Relaxed structures from a DFT study of the gas-phase oxidative addition RhCl(PF3) + SiHCl3 → RhH(SiCl3)Cl(PF3)

They can include metastable forms and fragments. Learned potentials proposed many of the starting structures.

A free molecule (4 Cl, 3 F, 1 H, 1 P, 1 Rh and 1 Si atoms, singlet), relaxed in ωB97X-D3(BJ):
11
pbc="F F F"
Rh -0.681 -1.031 0.096
Cl -1.539 -2.536 -1.321
Cl 1.039 -0.729 -3.013
Si 0.207 0.281 -1.473
Cl 1.633 1.601 -0.842
Cl -1.385 1.369 -2.129
F 1.364 0.46 2.109
P -0.113 0.327 1.668
F -0.511 1.824 1.607
F -0.745 -0.036 3.045
H 0.731 -1.529 0.253

The reactants' complex (4 Cl, 3 F, 1 H, 1 P, 1 Rh and 1 Si atoms, triplet), relaxed in ωB97X-D3(BJ):
11
pbc="F F F"
Rh -0.198 1.287 -0.011
Cl -2.278 1.808 0.898
F 3.048 1.573 -0.036
P 1.809 1.181 -0.902
F 2.14 2.029 -2.17
F 2.323 -0.203 -1.416
Cl -1.381 -3.502 0.876
Si -1.513 -1.484 0.789
H -2.785 -1.027 1.332
Cl 0.094 -0.721 1.814
Cl -1.258 -0.94 -1.174

An intermediate (4 Cl, 3 F, 1 H, 1 P, 1 Rh and 1 Si atoms, triplet), relaxed in ωB97X-D3(BJ):
11
pbc="F F F"
Rh 0.48 0.341 1.121
Cl 1.943 1.73 2.216
F -0.891 -2.425 -0.02
P -1.131 -1.184 0.891
F -1.644 -1.921 2.165
F -2.506 -0.726 0.317
Cl 1.693 2.405 -2.041
Si 0.713 0.847 -1.233
H -0.162 1.483 -0.089
Cl -0.596 0.061 -2.557
Cl 2.101 -0.61 -0.77
